Simulation summary

Calculations on MoS (space group Pm) (no spin) with r²SCAN+rVV10 yield a volume of 17.1 Å³/atom. Calculations on yttrium niobium carbide (YNb3C3) (space group No. 12) with DFT (r2SCAN) yield an energy of formation of -0.60 eV/atom. With DFT (r2SCAN), we obtain for Si3BN5 (space group P-3) a calculated band gap of 4.46 eV. With DFT (PBEsol), we obtain for Sc27WIn6Al20 intermetallic (space group No. 221) a volume of 19.3 Å³/atom. With DFT (r2SCAN), we obtain for TcNiSi2 (space group P21) an energy of formation of -0.44 eV/atom. Calculations on the (107) surface of Mn2Ni4Al3 (space group I4/mmm) with DFT (r2SCAN) yield a surface energy of 1.85 J/m2. Calculations on γ-MoC with DFT (r2SCAN) yield a calculated band gap of 0.00 eV. In the lab, MoC (phase not stated) shows a band gap of 0 eV (a metal, no gap). Calculations on the (110) surface of W4Al (space group I4/m) with DFT (r2SCAN) yield a surface energy of 3.21 J/m2. With r²SCAN+rVV10, we obtain for CuRu2OI6 (space group C2/m) a volume of 29.0 Å³/atom. Calculations on Th2BeSi3 (space group Fmmm) with DFT (r2SCAN) yield a shear modulus of 70 GPa and a Young's modulus of 175 GPa. With DFT (r2SCAN), we obtain for the (110) surface of MnPd2Zn (space group Pmma) a surface energy of 1.54 J/m2. With HSE06+D3, we obtain for MnGeTeO6 (space group No. 163) a largest atomic moment of 4.34 μB, a magnetisation of 0.00 T and a lead of parallel spins over the best other order of -4 meV per magnetic atom. With r²SCAN+rVV10, we obtain for ZrAs2Se5 (space group P-1) a volume of 26.1 Å³/atom. Calculations on γ-LiFeO2 with r²SCAN+U yield a largest atomic moment of 3.96 μB, a magnetisation of 0.00 T and a lead of parallel spins over the best other order of -176 meV per magnetic atom. As measured, it has an ordered moment of 4.5 μB (tetragonal, for Fe, 77 K). With DFT (PBEsol), we obtain for chromium niobium oxide (CrNb6O4) (space group No. 123) a volume of 13.0 Å³/atom. With DFT (r2SCAN), we obtain for Hf3W3Tc3Zn intermetallic (space group No. 99) a volume of 16.6 Å³/atom.